Simulation summary

| Crystal | Space group | Method | Theoretical density [g/cm3] | Average nearest-neighbor distance ⟨dNN⟩ [Å] | Unit-cell parameter a [Å] | b [Å] | Cell parameter along the c axis [Å] | Cell angle beta (conventional cell) [degrees] |
|---|---|---|---|---|---|---|---|---|
| Ga₃GdO₆ | No. 12 | DFT (PBE) | 5.918 | 1.921 | 11.25 | 3.408 | 7.116 | 107.9 |